reaction Si(OSiH$_3$)$_3$-OH + HF + HCl (aq, Si-O cleavage, SiO$_2$ cluster model), 3 more waters included explicitly, 1 mol dm⁻³ etchant with its components already associated, proceeds associatively by ωB97M-V/C-PCM//B3LYP-D4 (remark: this method missed its lab check) → Gibbs energy at 25 °C of the fifth transition state, in which the silicon–oxygen bond breaks, measured from the separate reactants 37.4 kJ mol⁻¹, G(product complex) − G(separated reactants) at 25 °C 1.3 kJ mol⁻¹
aqueous cleavage of the Si-O bond of SiF3-OGe(OH)3 (a cluster model of SiGe's oxide) by water (helped by H3PO4), 3 added explicit waters, c(etchant) = 1 mol/L, along the associative path by PBE0-D3(BJ)/SMD//B3LYP-D4 (remark: this method missed its lab check; in ωB97M-V/SMD it lies below a neighboring minimum, so is no barrier from that side) → ΔG (separated reactants → TS5, H transfer, T = 25 °C) 24.3 kJ mol⁻¹, G$_{rel}$ of the 6th TS (Si–O bond scission, T = 25 °C, zero at separated reactants) 25.5 kJ mol⁻¹